{"compound": "Te2SeSO8", "space_group": "#8", "system": "+3% (010) biaxial strain", "method": "GGA-PBEsol", "remark": "without LO-TO splitting", "ω_max(Γ) [1/cm]": 935}